Within RPBE, NaCl-type ScS (+2% biaxial strain in the (111) plane) is found to have a density of electronic states g(E) within roughly 0.2 eV on either side of the Fermi level of 0.572 states/eV per atom, an avg. Fermi velocity v_F of 6.694 10⁵ m/s, a Drude ħω_p (rms average over x, y and z) of 6.174 eV, an unscreened plasma energy in the basal plane of 6.164 eV, an unscreened plasma frequency along c of 6.196 eV and a ρ × λ (directional average) of 9.179 10⁻¹⁶ Ω m².

Within LDA, NaSnSi (P4/nmm) is found to have a density of electronic states g(E) within roughly 0.2 eV on either side of the Fermi level of 0.300 states/eV per atom.

Within WC, EuGe2-type CaSi2 (P-3m1) is found to have a density of electronic states g(E) within roughly 0.2 eV on either side of the Fermi level of 0.189 states/eV per atom, an avg. Fermi velocity v_F of 6.528 10⁵ m/s, a Drude ħω_p (rms average over x, y and z) of 3.290 eV, an unscreened plasma energy in the basal plane of 3.578 eV, an unscreened plasma frequency along c of 2.619 eV and a ρ × λ (directional average) of 31.96 10⁻¹⁶ Ω m².

Within r²SCAN, α-Ta is found to have a density of electronic states g(E) within roughly 0.2 eV on either side of the Fermi level of 1.252 states/eV per atom, an avg. Fermi velocity v_F of 6.193 10⁵ m/s, a Drude ħω_p (rms average over x, y and z) of 8.869 eV and a ρ × λ (directional average) of 4.319 10⁻¹⁶ Ω m². In experiments on it, the plasma energy is 6.2 eV.